First-principles data

[MACE-MPA-0 (machine-learned potential)] B2 cobalt aluminide, uniaxially strained by +2% along [111]: lowest optical-branch frequency at the BZ center (negative for an imaginary mode) = 260.7 1/cm
[SevenNet-l3i5 (machine-learned potential)] thallium indium disulfide (I4/mcm, tetragonal), in the TlInSe2 lattice: lowest optical-branch frequency at the BZ center (negative for an imaginary mode) = -28.80 1/cm
[DFT (PBEsol)] ordered Sn0.2Si0.3Ge0.5 (C2, monoclinic), uniaxially strained by -1% along [100]: mean atomic volume = 23.7 Å³ per atom
[HSEsol] Zn3SeTe2 (Cmc21, orthorhombic), +4.5% (001) biaxial strain: theoretical VBM–CBM gap = 1.51 eV
[DFT-LDA] ordered K1.5Li0.5O (Pn-3m, cubic), at 12 GPa: theoretical direct gap Eg,dir = 2.079 eV
[DFT (PBEsol)] Cd2PI (R3m), -1.5% biaxial strain in the (0001) plane: strain component in the direction normal to (0001) = 0.963 %
[DFT (PBE)] NiB (Pm-3m): density of states within about 0.2 eV of the Fermi energy = 0.459 states/eV per atom, mean Fermi speed = 5.877 10⁵ m/s, Hill shear modulus = 63.96 GPa, modulus of elasticity (Hill average) = 178.2 GPa, elastic tensor component C11 = 338.6 GPa, elastic tensor component C12 = 246.3 GPa
[DFT (PBE)] HfTa2C3 (I4/mmm): density of states within about 0.2 eV of the Fermi energy = 0.292 states/eV per atom, Hill shear modulus = 212.0 GPa, modulus of elasticity (Hill average) = 513.6 GPa, elastic tensor component C11 = 557.8 GPa, elastic tensor component C12 = 205.6 GPa, elastic tensor component C13 = 120.9 GPa
[DFT (PBEsol)] In3GaP4 (P-43m): heat of formation = -0.24 eV/atom
[vdW-DF] CaLiN (Pnma, orthorhombic), +1% (001) biaxial strain: theoretical direct gap Eg,dir = 1.476 eV
[DFT (PBEsol)] Mg5ZnP2BiAs (Amm2, orthorhombic): heat of formation = -0.31 eV/atom
[DFT (PBE)] Ag2Ba2CSe (P-6m2, hexagonal): heat of formation = -0.14 eV/atom
[HSE06@PBE] AuCs3Te (P63/mmc, hexagonal): theoretical VBM–CBM gap = 2.71 eV
[PW91] ScIn3O6 (R-3, rhombohedral), 12% unlike-species pairs, R-3 ordering (remark: doubtful: it includes the strain energy of another functional's geometry): total-energy difference E − E(ordered R3) = -6.454 meV per atom
[r2SCAN meta-GGA] CoRu (R-3m, rhombohedral) (remark: not the ground state; doubtful): mean atomic volume = 12.7 Å³ per atom
[DFT (PBE)] AlBaGeH (P3m1, trigonal): theoretical VBM–CBM gap = 0.70 eV